Simulation summary

At the DD-r²SCANH with spin-orbit coupling level, CdP2H (space group P2/c) shows a calculated band gap Eg of 2.4 eV.
At the r²SCAN+rVV10 level, GaSbSiSe2 (space group P63mc, no. 186) shows a calculated band gap Eg of 0.9 eV.
At the G₀W₀@r²SCAN level, Cs2RbAl2AsSe3 (space group Pnma, no. 62) shows a calculated Eg^G₀W₀ of 3.35 eV.
According to r²SCANh, Mg23Cd7AuGaO32 (space group Cm) has a calculated band gap Eg of 2.5 eV.
According to r²SCAN, a H_i center in Ir2BeSi (space group Fm-3m, no. 225) has a binding energy Eb of one inserted H atom of -1.84 eV, a ΔV on adding one H atom of 5.1 Å³ and a M_tot(host cell + one H atom) − M_tot(host cell) of 0.36 μB.
According to HSE06, as a correction to r²SCAN+rVV10, a (0 1 0) slab of AgC4N3 (silver tricyanomethanide) (space group Ima2, no. 46) has a HSE06 ionization potential of 6.68 eV and an EA (HSE06) of 2.01 eV.
According to r²SCAN+rVV10, CsY2AsTe2 (space group P-3m1, no. 164) has a D_calc of 5.34 g/cm³, an E_compound − E_competing phases of 39 meV atom⁻¹ and a cohesive energy per atom of 4.61 eV atom⁻¹.
According to r²SCAN, a (1 1 0) slab of double perovskite NaBa2OsO6 has an E_surf of 0.7 J m-2.
At the HSE06 level, SrGd11Cu3ZrO24 (space group P1, no. 1) shows an atomic volume of 14 Å^3/atom.
At the r²SCAN level, NaRh2Sn2 (space group P4/mbm, no. 127) shows an incompressibility of 122 GPa.
According to r²SCAN, MgC2 (magnesium acetylide) (space group P42/mnm, no. 136) has an electron DOS mass of 0.51 m₀, a valence-band DOS effective mass of 3.73 m₀, a minimum interband spacing to the next-higher band over near-edge electron states of 2.53 eV, an effective electron mass mn* in the direction of lowest mass of 0.33 m₀, a largest principal value of the conduction-band effective mass tensor of 1.29 m₀ and a splitting between the spin-up and spin-down conduction band minima of 0.00 eV.
At the r²SCAN+rVV10 level, RbKNa2Bi2Si2O7(CO3)2 (space group P-1, no. 2) (remark: or more) shows a hole effective mass in the heaviest direction of 50 m₀.